First-principles data

With HISS+SOC, we obtain for CdCu2SSnTe3 (Cm, no. 8) (at a pressure of 2 GPa) an average volume per atom of 27 Å³/atom.
Calculations on zincblende BP (F-43m, no. 216) (+4.5% shear deformation between [001] and [110]) with PET-OMat-S (machine-learned potential) yield an isotropic average of the lattice thermal conductivity tensor at 300 K of 407.9 W/(m·K) and an isotropic average of the lattice thermal conductivity tensor at 300 K in the absence of isotopic disorder of 458.0 W/(m·K). Experimentally, unstrained BP (cubic, F-43m) has a thermal conductivity of 500 W/(m K) (298 K).
With r²SCAN+D3(BJ)-ATM, we obtain for K2NaTa3O9 (P-3m1) a CBM effective mass of 0.42 m0.
With PBEsol, we obtain for Ga3N8Sc5 (P4mm, no. 99) an average volume per atom of 11 Å³/atom.
With PBEsol, we obtain for K3NaO10S4 (Pm, no. 6) (remark: without LO-TO splitting) a highest-frequency Γ mode without LO–TO splitting of 1156 cm⁻¹.
Calculations on SnGeHfO6 (P312) with PBEsol yield a C13 of 137.5 GPa, a C33 of 254.7 GPa, a C44 of 113.4 GPa, a ν (Hill average) of 0.284, a longitudinal sound speed in the polycrystalline material of 6.582 km s⁻¹ and a transverse sound velocity vt of the polycrystalline aggregate of 3.612 km s⁻¹.
With optB88-vdW, we obtain for AlCTi3 (Pm-3m, no. 221) (+2.25% strain applied along the [110] axis) an average volume per atom of 15 Å³/atom.
Calculations on Ba4Bi4InTl3 (Cm, no. 8) (constrained to the Ba4Tl3InSb4 lattice) with PBEsol (remark: doubtful) yield a mean high-frequency relative permittivity of 17.11 and an isotropically averaged refractive index n(λ → ∞) of 4.137.
Calculations on InAl3 (Cmmm) with r²SCAN (remark: doubtful) yield an average electron speed at the Fermi level of 12.63 10⁵ m/s.
With PET-OMat-S (machine-learned potential), we obtain for Ti3Hf (Amm2) an average volume per atom of 19 Å³/atom.
With PET-MAD-S 1.6 (machine-learned potential), we obtain for Na4BaBi2 (R-3m) (remark: without LO-TO splitting) a highest-frequency Γ mode without LO–TO splitting of 189 cm⁻¹.
Calculations on Sb3YZn3 (P6_3/mmc, no. 194) with r²SCAN yield an average volume per atom of 26 Å³/atom.